DFT results

compound & case & method & remark & result \\
\hline
bare (110) face of tungsten & reaction AlEt3 → AlEt2* + Et* (AlEt3 = triethylaluminium) at a full inhibitor layer of (dimethylamino)trimethylsilane (bound by SiMe3(NMe2) → SiC5H14N* + ½ H2; 2.0 per nm²), 1.48 nm² slab cell, gas phase at 10 Pa & transition-state theory on r²SCAN+rVV10 & not checked against measurements; from a constrained structure, not a true saddle; the product can fall back, so it assumes a further step that takes 1 s; the top may be a constrained point on the way into the layer; with estimated vibrations & log10 of the net rate per site in s⁻¹, ignoring competing reactions (150 °C) -1.6; log10 of the net rate per site in s⁻¹, ignoring competing reactions (250 °C) -1.9; log10 of the net rate per site in s⁻¹, ignoring competing reactions (350 °C) -3.8 \\
amorphous HfO₂ with 6.7 OH per 100 Å² of surface & reaction MoCl5 → MoCl4* + Cl* at a full inhibitor layer of aniline (bound by aniline + OH* → C6H6N* + H2O; 4.2 per nm²), less one molecule per cell,, 1.19 nm² slab cell, gas phase at 10 Pa & transition-state theory on r²SCAN+rVV10 & not checked against measurements; from a constrained structure, not a true saddle; in the adsorbed product the ligand only bridges to the surface; one patch of a glass that a learned potential made; the product can fall back, so it assumes a further step that takes 1 s; with estimated vibrations & log10 of the net rate per site in s⁻¹, ignoring competing reactions (250 °C) -5.2; log10 of the net rate per site in s⁻¹, ignoring competing reactions (400 °C) -5.3; log10 of the net rate per site in s⁻¹, ignoring competing reactions (550 °C) -6.9 \\
bare Pt(111) & reaction Ru(tmm)(CO)3 → C7H5O3Ru* + H* (by C-H scission; Ru(tmm)(CO)3 = tricarbonyl(trimethylenemethane)ruthenium) at a full inhibitor layer of trimethoxy(propyl)silane (bound by Si(nPr)(OMe)3 → SiC6H15O3* + ½ H2; 1.8 per nm²), 1.67 nm² cell, gas at 10 Pa & transition-state theory on optB88-vdW//r²SCAN+rVV10 & not checked against measurements; an unconfirmed saddle; assumes that the H is carried off; with estimated vibrations & log10 of the net rate per site in s⁻¹, ignoring competing reactions (150 °C) -12.9; log10 of the net rate per site in s⁻¹, ignoring competing reactions (250 °C) -10.8; log10 of the net rate per site in s⁻¹, ignoring competing reactions (350 °C) -9.3 \\
amorphous Al₂O₃ with 7.2 OH per 100 Å² of surface & reaction [C4H10O3Si]H* + MoO2Cl2 → [C4H10O3Si]MoO2Cl* + HCl at a full inhibitor layer of butyltrihydroxysilane (bound by Si(nBu)(OH)3 + OH* → SiC4H11O3* + H2O; 3.6 per nm²), less one molecule per cell,, 1.11 nm² slab cell, gas phase at 10 Pa & transition-state theory on rev-vdW-DF2//r²SCAN+rVV10 & not checked against measurements; an unconfirmed saddle; one patch of a glass that a learned potential made; the reference layer relaxed to a lower form; the separated products may be too high; the slab has a lower form; with estimated vibrations & log10 of the net rate per site in s⁻¹, ignoring competing reactions (250 °C) -3.7; log10 of the net rate per site in s⁻¹, ignoring competing reactions (400 °C) -2.9; log10 of the net rate per site in s⁻¹, ignoring competing reactions (550 °C) -2.4 \\
amorphous SiO₂ with a surface F density of 4.1 nm⁻² & reaction HfCl4 → HfCl3* + Cl* (opening one of the surface's Si-O bonds), 1.45 nm² slab cell, gas phase at 10 Pa & transition-state theory on ωB97M-V//r²SCAN+rVV10 & r2SCAN+rVV10 missed its lab check on sticking probabilities; one patch of a glass that a learned potential made; the product can fall back, so it assumes a further step that takes 1 s; the slab has a lower form; with estimated vibrations & log10 of the net rate per site in s⁻¹, ignoring competing reactions (150 °C) -7.6; log10 of the net rate per site in s⁻¹, ignoring competing reactions (250 °C) -8.1; log10 of the net rate per site in s⁻¹, ignoring competing reactions (350 °C) -8.9; log10 of the net rate per site in s⁻¹, ignoring competing reactions (450 °C) -9.5 \\
a-MoO₃ with 4.1 OH/nm² (Mo native oxide model) & reaction Ru(tmm)(CO)3 → Ru(tmm)(CO)2* + CO (Ru(tmm)(CO)3 = tricarbonyl(trimethylenemethane)ruthenium) at a full inhibitor layer of 3-hexyne (bound by hexyne + H* → C6H11*; 2.7 per nm²), less one molecule per cell,, 1.46 nm² slab cell, gas phase at 10 Pa & transition-state theory on optB88-vdW//r²SCAN+rVV10 & not checked against measurements; an unconfirmed saddle; one patch of a glass that a learned potential made; with estimated vibrations & log10 of the net rate per site in s⁻¹, ignoring competing reactions (150 °C) -11.4; log10 of the net rate per site in s⁻¹, ignoring competing reactions (250 °C) -9.3; log10 of the net rate per site in s⁻¹, ignoring competing reactions (350 °C) -7.8 \\
bare (111) face of copper & reaction Ru(tmm)(CO)3 → Ru(tmm)(CO)2* + CO* (Ru(tmm)(CO)3 = tricarbonyl(trimethylenemethane)ruthenium) at a full inhibitor layer of ethanol (bound by EtOH → C2H5O* + ½ H2; 4.7 per nm²), less one molecule per cell,, 1.48 nm² slab cell, gas phase at 10 Pa & transition-state theory on r²SCAN+rVV10 & not checked against measurements; from a constrained structure, not a true saddle; the inhibitors move aside, over an unknown barrier; the product can fall back, so it assumes a further step that takes 1 s; the top may be a constrained point on the way into the layer; with estimated vibrations & log10 of the net rate per site in s⁻¹, ignoring competing reactions (150 °C) -5.9; log10 of the net rate per site in s⁻¹, ignoring competing reactions (250 °C) -7.3; log10 of the net rate per site in s⁻¹, ignoring competing reactions (350 °C) -8.2 \\
clean (001) surface of C54-TiSi₂ & reaction [C4H10O3P]* + Ru(tmm)(CO)3 → [C4H10O3P]Ru(tmm)(CO)2* + CO (Ru(tmm)(CO)3 = tricarbonyl(trimethylenemethane)ruthenium) at a full inhibitor layer of butylphosphonic acid (bound by BuPO3H2 → PC4H10O3* + H*; 3.8 per nm²), less one molecule per cell,, 1.57 nm² slab cell, gas phase at 10 Pa & transition-state theory on optB88-vdW//r²SCAN+rVV10 & not checked against measurements; an unconfirmed saddle; the slab has a lower form; with estimated vibrations & log10 of the net rate per site in s⁻¹, ignoring competing reactions (150 °C) -12.5; log10 of the net rate per site in s⁻¹, ignoring competing reactions (250 °C) -10.6; log10 of the net rate per site in s⁻¹, ignoring competing reactions (350 °C) -9.2 \\
silicon (100) surface, 2×1 dimer reconstruction, with one hydrogen atom on each dimer atom & reaction Si(nPr)(OMe)3 → Si(nPr)(OMe)2* + OMe* (opening one of the surface's Si-Si bonds; Si(nPr)(OMe)3 = trimethoxy(propyl)silane), 1.18 nm² slab cell, gas phase at 10 Pa & transition-state theory on HSE06-D3(BJ)//r²SCAN+rVV10 & r2SCAN+rVV10 missed its lab check on sticking probabilities; the product can fall back, so it assumes a further step that takes 1 s; with estimated vibrations & log10 of the net rate per site in s⁻¹, ignoring competing reactions (150 °C) -18.9; log10 of the net rate per site in s⁻¹, ignoring competing reactions (250 °C) -17.3; log10 of the net rate per site in s⁻¹, ignoring competing reactions (350 °C) -17.3; log10 of the net rate per site in s⁻¹, ignoring competing reactions (450 °C) -17.3 \\
hydroxylated monoclinic ZrO2(-111), with 4.5 bridging OH per nm², carrying the product of O-H* + Ru(tmm)(CO)3 → O-Ru(CO)3(tmm·H)* & reaction Ru(CO)3(tmm·H)* + H2 → Ru(CO)2(tmm·H)(H2)* + CO, 1.33 nm² slab cell, gas phase at 10 Pa & transition-state theory on optB88-vdW//r²SCAN+rVV10 & not checked against measurements; a lower path may exist; the ligand could probably leave far faster unaided & log10 of the net rate per site in s⁻¹, ignoring competing reactions (150 °C) -7.0; log10 of the net rate per site in s⁻¹, ignoring competing reactions (250 °C) -4.5; log10 of the net rate per site in s⁻¹, ignoring competing reactions (350 °C) -2.8; log10 of the net rate per site in s⁻¹, ignoring competing reactions (450 °C) -1.7 \\
bare Ru(0001) & reaction C5H14NSi* + NH3 → SiMe3(NMe2) + NH2* at a full inhibitor layer of (dimethylamino)trimethylsilane (bound by SiMe3(NMe2) → SiC5H14N* + ½ H2; 1.9 per nm²), 1.57 nm² cell, gas at 10 Pa & transition-state theory on rev-vdW-DF2//r²SCAN+rVV10 & r2SCAN+rVV10 missed its lab check on layers' densities and losses; the loss may only thin the layer & log10 of the net rate per site in s⁻¹, ignoring competing reactions (150 °C) -7.5; log10 of the net rate per site in s⁻¹, ignoring competing reactions (250 °C) -5.8; log10 of the net rate per site in s⁻¹, ignoring competing reactions (350 °C) -4.6; log10 of the net rate per site in s⁻¹, ignoring competing reactions (450 °C) -3.7 \\
a-Si₃N₄ with 4.3 NH₂/nm² and 4.3 NH/nm² & reaction Mo(CO)6 → Mo(CO)5* + CO at a full inhibitor layer of HCOOH (bound by HCOOH + NH2* → CHO2* + NH3; 4.3 per nm²), less one molecule per cell,, 1.16 nm² slab cell, gas phase at 10 Pa & transition-state theory on HSE06-D3(BJ)//r²SCAN+rVV10 & not checked against measurements; its edge-sharing tetrahedra may be unusually reactive; one patch of a glass that a learned potential made; the slab has a lower form; with estimated vibrations & log10 of the net rate per site in s⁻¹, ignoring competing reactions (150 °C) -8.1; log10 of the net rate per site in s⁻¹, ignoring competing reactions (250 °C) -6.5; log10 of the net rate per site in s⁻¹, ignoring competing reactions (350 °C) -5.4 \\
bare Mo(110) & reaction [C5H14NSi]* + Mo(MeCp)(CO)2(NO) → MeCp* + [C5H14NSi]Mo(CO)2(NO)* (Mo(MeCp)(CO)2(NO) = dicarbonyl(methylcyclopentadienyl)(nitrosyl)molybdenum) at a full inhibitor layer of (dimethylamino)trimethylsilane (bound by SiMe3(NMe2) → SiC5H14N* + ½ H2; 2.0 per nm²), 1.54 nm² cell, gas at 10 Pa & transition-state theory on rev-vdW-DF2//r²SCAN+rVV10 & not checked against measurements; from a constrained structure, not a true saddle; the product can fall back, so it assumes a further step that takes 1 s; with estimated vibrations & log10 of the net rate per site in s⁻¹, ignoring competing reactions (150 °C) -30.5; log10 of the net rate per site in s⁻¹, ignoring competing reactions (250 °C) -28.1; log10 of the net rate per site in s⁻¹, ignoring competing reactions (350 °C) -26.4 \\
Si₀.₅Ge₀.₅(100)-(2×1):H (1 H per dimer atom) & reaction Si-H* + Si2H6 → Si-SiH2(SiH3)* + H2, 1.22 nm² slab cell, gas phase at 10 Pa & transition-state theory on ωB97M-V//r²SCAN+rVV10 & r2SCAN+rVV10 missed its lab check on sticking probabilities; one random arrangement of the alloy; other bonds change too; with estimated vibrations & log10 of the net rate per site in s⁻¹, ignoring competing reactions (150 °C) -24.0; log10 of the net rate per site in s⁻¹, ignoring competing reactions (250 °C) -19.2; log10 of the net rate per site in s⁻¹, ignoring competing reactions (350 °C) -16.0; log10 of the net rate per site in s⁻¹, ignoring competing reactions (450 °C) -13.6 \\
pristine (100) surface of TiN & reaction Hf(NMe2)4 → C8H23HfN4* + H* (by C-H scission, on the surface's metal atoms; Hf(NMe2)4 = tetrakis(dimethylamido)hafnium), 1.16 nm² slab cell, gas phase at 10 Pa & transition-state theory on r²SCAN+rVV10 & this method missed its lab check on sticking probabilities; assumes that the H is carried off; crowded by its periodic images & log10 of the net rate per site in s⁻¹, ignoring competing reactions (150 °C) 2.5; log10 of the net rate per site in s⁻¹, ignoring competing reactions (250 °C) 3.9; log10 of the net rate per site in s⁻¹, ignoring competing reactions (350 °C) 4.0; log10 of the net rate per site in s⁻¹, ignoring competing reactions (450 °C) 4.0 \\
AlN(0001) with 3/4 ML NH₂ and 1/4 ML NH₃ on the top-layer Al atoms & reaction N-H* + HfCl4 → N-HfCl3* + HCl, 1.00 nm² slab cell, gas phase at 10 Pa & transition-state theory on rev-vdW-DF2//r²SCAN+rVV10 & this method missed its lab check on sticking probabilities; the polar slab has an unscreened field & log10 of the net rate per site in s⁻¹, ignoring competing reactions (150 °C) 3.2; log10 of the net rate per site in s⁻¹, ignoring competing reactions (250 °C) 2.5; log10 of the net rate per site in s⁻¹, ignoring competing reactions (350 °C) 1.8; log10 of the net rate per site in s⁻¹, ignoring competing reactions (450 °C) 1.4 \\
a-TiO₂ (4.1 OH/nm²) bearing O-MoO₂Cl* from O-H* + MoO₂Cl₂ → O-MoO₂Cl* + HCl & reaction MoO2Cl* + H2 → MoHO2* + HCl, 1.46 nm² slab cell, gas phase at 10 Pa & transition-state theory on rev-vdW-DF2//r²SCAN+rVV10 & not checked against measurements; one patch of a glass that a learned potential made; the precursor's own reaction is doubtful & log10 of the net rate per site in s⁻¹, ignoring competing reactions (150 °C) -12.9; log10 of the net rate per site in s⁻¹, ignoring competing reactions (250 °C) -10.0; log10 of the net rate per site in s⁻¹, ignoring competing reactions (350 °C) -8.0; log10 of the net rate per site in s⁻¹, ignoring competing reactions (450 °C) -6.6 \\
amorphous Ta₂O₅ with 4.7 OH per 100 Å² of surface & reaction [C5H7O2]* + Ru(EtCp)2 → EtCp* + [C5H7O2]Ru(EtCp)* (Ru(EtCp)2 = bis(ethylcyclopentadienyl)ruthenium) at a full inhibitor layer of acetylacetone (enol) (bound by Hacac + OH* → C5H7O2* + H2O; 3.1 per nm²), less one molecule per cell,, 1.27 nm² slab cell, gas phase at 10 Pa & transition-state theory on optB88-vdW//r²SCAN+rVV10 & not checked against measurements; a lower path may exist; from a constrained structure, not a true saddle; one patch of a glass that a learned potential made; the constraint may raise the top; the product can fall back, so it assumes a further step that takes 1 s; the slab has a lower form; with estimated vibrations & log10 of the net rate per site in s⁻¹, ignoring competing reactions (150 °C) -38.8; log10 of the net rate per site in s⁻¹, ignoring competing reactions (250 °C) -31.1; log10 of the net rate per site in s⁻¹, ignoring competing reactions (350 °C) -27.7 \\
amorphous Si₂N₂O (1.7 NH₂/nm², 3.4 OH/nm², 3.4 NH/nm²) & reaction O-H* + MoOCl4 → O-MoOCl3* + HCl, 1.18 nm² slab cell, gas phase at 10 Pa & transition-state theory on HSE06-D3(BJ)//r²SCAN+rVV10 & r2SCAN+rVV10 missed its lab check on sticking probabilities; its edge-sharing tetrahedra may be unusually reactive; one patch of a glass that a learned potential made; the adsorbed by-product has given its proton to another atom; the slab has a lower form & log10 of the net rate per site in s⁻¹, ignoring competing reactions (150 °C) 4.2; log10 of the net rate per site in s⁻¹, ignoring competing reactions (250 °C) 4.2; log10 of the net rate per site in s⁻¹, ignoring competing reactions (350 °C) 4.0; log10 of the net rate per site in s⁻¹, ignoring competing reactions (450 °C) 3.6 \\